Simulation summary

* bare Cu(111) surface, reaction HfCp(NMe2)3 → C11H22HfN3* + H* (by C-H scission; HfCp(NMe2)3 = (cyclopentadienyl)tris(dimethylamido)hafnium) at a full inhibitor layer of butyltrihydroxysilane (bound by Si(nBu)(OH)3 → SiC4H11O3* + ½ H2; 5.4 per nm²), supercell area 1.48 nm², p_gas = 10 Pa: transition-state theory on optB88-vdW//r²SCAN+rVV10 (remark: not checked against measurements; a surface atom is drawn up, over an unknown barrier; from a constrained structure, not a true saddle; the final products' energy is unknown; the reference layer relaxed to a lower form; with estimated vibrations) log10 of the net rate per site in s⁻¹, ignoring competing reactions (150 °C) -35.4, log10 of the net rate per site in s⁻¹, ignoring competing reactions (250 °C) -29.1, log10 of the net rate per site in s⁻¹, ignoring competing reactions (350 °C) -24.9
* bare Ru(0001) surface, reaction HfCl4 → HfCl3* + Cl* at a full inhibitor layer of imidazole (bound by imidazole → C3H3N2* + ½ H2; 4.4 per nm²), supercell area 1.57 nm², p_gas = 10 Pa: transition-state theory on rev-vdW-DF2//r²SCAN+rVV10 (remark: not checked against measurements; the inhibitors move aside, over an unknown barrier; the product can fall back, so it assumes a further step that takes 1 s; with estimated vibrations) log10 of the net rate per site in s⁻¹, ignoring competing reactions (150 °C) -4.9, log10 of the net rate per site in s⁻¹, ignoring competing reactions (250 °C) -4.4, log10 of the net rate per site in s⁻¹, ignoring competing reactions (350 °C) -5.7
* Si(110), with one H on each top Si atom, reaction MoCl5 → MoCl5* (in which the surface's Si-Si bond parts), 1.25 nm² cell, gas at 10 Pa: transition-state theory on r²SCAN+rVV10 (remark: this method missed its lab check on sticking probabilities; the product can fall back, so it assumes a further step that takes 1 s; with estimated vibrations) log10 of the net rate per site in s⁻¹, ignoring competing reactions (150 °C) -14.2, log10 of the net rate per site in s⁻¹, ignoring competing reactions (250 °C) -14.1, log10 of the net rate per site in s⁻¹, ignoring competing reactions (350 °C) -14.0, log10 of the net rate per site in s⁻¹, ignoring competing reactions (450 °C) -13.9
* amorphous Si3N4 film surface with NH2 and NH site densities of 4.3 and 4.3 nm⁻², respectively, reaction [C5H7O2]* + Ru(C6H6)(chd) → [C5H7O2]Ru(C6H6)* + chd (Ru(C6H6)(chd) = (benzene)(1,3-cyclohexadiene)ruthenium) at a full inhibitor layer of acetylacetone (enol) (bound by Hacac + NH2* → C5H7O2* + NH3; 3.4 per nm²), supercell area 1.16 nm², p_gas = 10 Pa: transition-state theory on r²SCAN+rVV10 (remark: not checked against measurements; from a constrained structure, not a true saddle; its edge-sharing tetrahedra may be unusually reactive; one patch of a glass that a learned potential made; the products lie above the transition state; the slab has a lower form; with estimated vibrations) log10 of the net rate per site in s⁻¹, ignoring competing reactions (150 °C) -29.3, log10 of the net rate per site in s⁻¹, ignoring competing reactions (250 °C) -23.0, log10 of the net rate per site in s⁻¹, ignoring competing reactions (350 °C) -19.0
* amorphous HfO2 surface bearing 6.7 OH groups per nm², reaction C4H7O2* + H2O → nPrCOOH + OH* at a full inhibitor layer of butanoic acid (bound by nPrCOOH + OH* → C4H7O2* + H2O; 5.0 per nm²), supercell area 1.19 nm², p_gas = 10 Pa: transition-state theory on rev-vdW-DF2//r²SCAN+rVV10 (remark: r2SCAN+rVV10 missed its lab check on layers' densities and losses; an upper limit; one patch of a glass that a learned potential made; the adsorbed product is no minimum; the loss may only thin the layer; the products lie above the transition state; the saddle covers only an earlier part of the step; the saddle may be that of another motion; the top comes before the co-reactant splits; with estimated vibrations) log10 of the net rate per site in s⁻¹, ignoring competing reactions (150 °C) -6.0, log10 of the net rate per site in s⁻¹, ignoring competing reactions (250 °C) -3.5, log10 of the net rate per site in s⁻¹, ignoring competing reactions (350 °C) -1.9, log10 of the net rate per site in s⁻¹, ignoring competing reactions (450 °C) -0.7
* bare Mo(110) surface, reaction [C4H9S]* + Al(iBu)3 → iBu* + [C4H9S]Al(iBu)2 (Al(iBu)3 = triisobutylaluminium) at a full inhibitor layer of butanethiol (bound by BuSH → C4H9S* + ½ H2; 5.9 per nm²), less one molecule per cell,, supercell area 1.54 nm², p_gas = 10 Pa: transition-state theory on optB88-vdW//r²SCAN+rVV10 (remark: not checked against measurements; a structure isn't fully relaxed; from a constrained structure, not a true saddle; the final products' energy is unknown; with estimated vibrations) log10 of the net rate per site in s⁻¹, ignoring competing reactions (150 °C) -44.8, log10 of the net rate per site in s⁻¹, ignoring competing reactions (250 °C) -37.0, log10 of the net rate per site in s⁻¹, ignoring competing reactions (350 °C) -31.6
* bare cubic-phase TaN(100) with a distortion, reaction MoO2Br2 → MoOBr2* + O*, supercell area 1.54 nm², p_gas = 10 Pa: transition-state theory on optB88-vdW//r²SCAN+rVV10 (remark: r2SCAN+rVV10 missed its lab check on sticking probabilities; a higher saddle may lie on the way; a structure isn't fully relaxed; its electronic state is in doubt; other bonds change too; the ideal slab's distortion is peculiar to this cell; the product can fall back, so it assumes a further step that takes 1 s; the product is barely a minimum; the saddle may be that of another motion; with estimated vibrations) log10 of the net rate per site in s⁻¹, ignoring competing reactions (150 °C) -11.7, log10 of the net rate per site in s⁻¹, ignoring competing reactions (250 °C) -9.3, log10 of the net rate per site in s⁻¹, ignoring competing reactions (350 °C) -7.7, log10 of the net rate per site in s⁻¹, ignoring competing reactions (450 °C) -6.5
* amorphous SiO2 with 4.1 OH per nm², reaction O-H* + Ta(NtBu)(NMe2)3 → O-Ta(NtBu)(NMe2)2* + HNMe2 (Ta(NtBu)(NMe2)3 = (tert-butylimido)tris(dimethylamido)tantalum) at a full inhibitor layer of (dimethylamino)trimethylsilane (bound by SiMe3(NMe2) + H* → SiC3H9* + C2H7N; 2.8 per nm²), less one molecule per cell,, 1.45 nm² cell, gas at 10 Pa: transition-state theory on optB88-vdW//r²SCAN+rVV10 (remark: not checked against measurements; includes a rearrangement of the surface; one patch of a glass that a learned potential made; the slab has a lower form; with estimated vibrations) log10 of the net rate per site in s⁻¹, ignoring competing reactions (150 °C) 4.1, log10 of the net rate per site in s⁻¹, ignoring competing reactions (250 °C) 4.1, log10 of the net rate per site in s⁻¹, ignoring competing reactions (350 °C) 3.8
* clean TiN(100), reaction [C3H5O]* + Ru(tmm)(CO)3 → [C3H5O]Ru(tmm)(CO)2* + CO (Ru(tmm)(CO)3 = tricarbonyl(trimethylenemethane)ruthenium) at a full inhibitor layer of acetone (bound by acetone → C3H5O* + ½ H2; 3.4 per nm²), less one molecule per cell,, supercell area 1.78 nm², p_gas = 10 Pa: transition-state theory on rev-vdW-DF2//r²SCAN+rVV10 (remark: not checked against measurements; with estimated vibrations) log10 of the net rate per site in s⁻¹, ignoring competing reactions (150 °C) -11.8, log10 of the net rate per site in s⁻¹, ignoring competing reactions (250 °C) -10.1, log10 of the net rate per site in s⁻¹, ignoring competing reactions (350 °C) -8.9
* bare W(110) surface, reaction [C4H9S]* + WOCl4 → Cl* + [C4H9S]WOCl3 at a full inhibitor layer of butanethiol (bound by BuSH → C4H9S* + ½ H2; 6.1 per nm²), supercell area 1.48 nm², p_gas = 10 Pa: transition-state theory on r²SCAN+rVV10 (remark: not checked against measurements; from a constrained structure, not a true saddle; the adsorbed precursor is ionized, so this holds only at about one per cell; the top may be a constrained point on the way into the layer; with estimated vibrations) log10 of the net rate per site in s⁻¹, ignoring competing reactions (250 °C) -26.8, log10 of the net rate per site in s⁻¹, ignoring competing reactions (400 °C) -21.0, log10 of the net rate per site in s⁻¹, ignoring competing reactions (550 °C) -17.3
* bare Co(0001) surface, reaction [C5H7O2]* + CoCp(CO)2 → [C5H7O2]Co(C5H5)(CO)* + CO (CoCp(CO)2 = dicarbonyl(cyclopentadienyl)cobalt) at a full inhibitor layer of acetylacetone (enol) (bound by Hacac → C5H7O2* + ½ H2; 2.7 per nm²), less one molecule per cell,, supercell area 1.47 nm², p_gas = 10 Pa: transition-state theory on optB88-vdW//r²SCAN+rVV10 (remark: not checked against measurements; from a constrained structure, not a true saddle; the product can fall back, so it assumes a further step that takes 1 s; with estimated vibrations) log10 of the net rate per site in s⁻¹, ignoring competing reactions (150 °C) -9.8, log10 of the net rate per site in s⁻¹, ignoring competing reactions (250 °C) -4.8, log10 of the net rate per site in s⁻¹, ignoring competing reactions (350 °C) -1.4
* bare TiSi2(001) in the C54 phase, reaction Hf(NMe2)4 → C8H23HfN4* + H* (by C-H scission; Hf(NMe2)4 = tetrakis(dimethylamido)hafnium) at a full inhibitor layer of 3-hexyne (bound by hexyne → C6H9* + H*; 2.6 per nm²), less one molecule per cell,, supercell area 1.57 nm², p_gas = 10 Pa: transition-state theory on r²SCAN+rVV10 (remark: not checked against measurements; assumes that the H is carried off; from a constrained structure, not a true saddle; the slab has a lower form; with estimated vibrations) log10 of the net rate per site in s⁻¹, ignoring competing reactions (250 °C) -0.8, log10 of the net rate per site in s⁻¹, ignoring competing reactions (350 °C) -1.8
* bare a-Al2O3, reaction Ru(tmm)(CO)3 → Ru(tmm)(CO)2* + CO (Ru(tmm)(CO)3 = tricarbonyl(trimethylenemethane)ruthenium) at a full inhibitor layer of aniline (bound by aniline → C6H6N* + H*; 2.7 per nm²), supercell area 1.11 nm², p_gas = 10 Pa: transition-state theory on optB88-vdW//r²SCAN+rVV10 (remark: not checked against measurements; an unconfirmed saddle; one patch of a glass that a learned potential made; with estimated vibrations) log10 of the net rate per site in s⁻¹, ignoring competing reactions (150 °C) -17.2, log10 of the net rate per site in s⁻¹, ignoring competing reactions (250 °C) -13.6, log10 of the net rate per site in s⁻¹, ignoring competing reactions (350 °C) -11.3
* hydroxylated rutile SnO2(110), with 4.7 terminal OH and 4.7 bridging OH per nm², reaction O-H* + MoO2Cl2 → O-MoO2Cl* + HCl, 1.29 nm² cell, gas at 10 Pa: transition-state theory on optB88-vdW//r²SCAN+rVV10 (remark: r2SCAN+rVV10 missed its lab check on sticking probabilities; sensitive to the slab's thickness) log10 of the net rate per site in s⁻¹, ignoring competing reactions (150 °C) 1.9, log10 of the net rate per site in s⁻¹, ignoring competing reactions (250 °C) 1.5, log10 of the net rate per site in s⁻¹, ignoring competing reactions (350 °C) 1.2, log10 of the net rate per site in s⁻¹, ignoring competing reactions (450 °C) 1.0